Computed values

At the DD-r2SCANH level, BiTlLi₂Br₆ (R3̄) shows a theoretical smallest direct gap of 4.737 eV.